crystal & space group & method & result & measured \\
\hline
orthorhombic bismuth iron oxide & Pna2$_1$, #33 & r²SCAN+U & D$_{calc}$ 7.66 g/cm³; energy above the lowest-energy combination of other phases 8 meV/atom & BiFeO3 (phase not stated): density = 8.38 g/cm³ (ceramic, X-ray density, nominal composition, minor impurity phases present, X-ray diffraction) \\
CrCd3Al28Sb32 & P-43m & r²SCAN+rVV10 & D$_{calc}$ 4.43 g/cm³; energy above the lowest-energy combination of other phases 52 meV/atom; cohesive energy 3.32 eV/atom; DOS at E$_F$ 0.27 per eV per atom & - \\
trigonal AsTe$_2$ & P$\bar{3}$m1, #164 & r²SCAN+D4 & D$_{calc}$ 6.62 g/cm³; energy above the lowest-energy combination of other phases 92 meV/atom; DOS at E$_F$ 0.58 per eV per atom & - \\
tetragonal AlBN$_2$ & I$\bar{4}$2d, #122 & DFT (r2SCAN) & D$_{calc}$ 3.43 g/cm³; energy above the lowest-energy combination of other phases 275 meV/atom; cohesive energy 6.07 eV/atom & - \\
Hf2Zr5Ti2O9 & P31m & r²SCAN+U & D$_{calc}$ 7.92 g/cm³; DOS at E$_F$ 0.008 per eV per atom & - \\
cubic FeLiSi$_2$ & Fm$\bar{3}$m, #225 & DFT (r2SCAN) & D$_{calc}$ 4.62 g/cm³; energy above the lowest-energy combination of other phases 194 meV/atom; cohesive energy 3.98 eV/atom; DOS at E$_F$ 0.35 per eV per atom & - \\
tetragonal LiBSe$_2$ & I$\bar{4}$2d, #122 & r²SCAN+rVV10 & D$_{calc}$ 4.15 g/cm³; energy above the lowest-energy combination of other phases 8 meV/atom; cohesive energy 4.00 eV/atom & - \\
tetragonal Ru$_2$CsP$_2$ & I4/mmm, #139 & DFT (r2SCAN) & D$_{calc}$ 5.74 g/cm³; energy above the lowest-energy combination of other phases -94 meV/atom; cohesive energy 4.75 eV/atom; DOS at E$_F$ 0.45 per eV per atom & - \\
orthorhombic dichromium carbide & Pbcn, #60 & DFT (r2SCAN) & D$_{calc}$ 6.08 g/cm³; energy above the lowest-energy combination of other phases 5 meV/atom; cohesive energy 4.86 eV/atom; DOS at E$_F$ 0.49 per eV per atom & - \\
tetragonal zinc metaborate & I$\bar{4}$, #82 & DFT (r2SCAN) & D$_{calc}$ 4.32 g/cm³; energy above the lowest-energy combination of other phases 38 meV/atom; cohesive energy 5.92 eV/atom & ZnB2O4 (phase not stated): density = 4.2 g/cm³ (single crystal) \\
orthorhombic PClF$_4$ & Cmcm, #63 & r²SCAN+rVV10 & D$_{calc}$ 2.49 g/cm³; energy above the lowest-energy combination of other phases 31 meV/atom; cohesive energy 3.82 eV/atom & - \\
rhombohedral Sn$_2$CuNi$_2$Hf$_2$ScCaSb$_2$ & R3m, #160 & DFT (r2SCAN) & D$_{calc}$ 7.83 g/cm³; cohesive energy 4.74 eV/atom; DOS at E$_F$ 0.094 per eV per atom & - \\
cubic Pt$_3$Hf$_3$Sb$_4$ & I$\bar{4}$3d, #220 & DFT (r2SCAN) & D$_{calc}$ 12.88 g/cm³; energy above the lowest-energy combination of other phases 105 meV/atom; cohesive energy 5.43 eV/atom & - \\
tetragonal Al$_4$Ru$_2$FeSi & P4/mmm, #123 & DFT (r2SCAN) & D$_{calc}$ 6.33 g/cm³; energy above the lowest-energy combination of other phases 133 meV/atom; cohesive energy 5.05 eV/atom; DOS at E$_F$ 0.17 per eV per atom & - \\
rhombohedral Tl$_3$HgZrLu$_3$ & R$\bar{3}$m, #166 & DFT (r2SCAN) & D$_{calc}$ 12.24 g/cm³; cohesive energy 3.44 eV/atom; DOS at E$_F$ 0.354 per eV per atom & - \\
tetragonal tantalum disilicide & I4/mmm, #139 & DFT-PBEsol & D$_{calc}$ 9.12 g/cm³; energy above the lowest-energy combination of other phases 73 meV/atom; DOS at E$_F$ 0.28 per eV per atom & TaSi2 (hexagonal, P6222): density = 9.14 g/cm³ (theoretical density) \\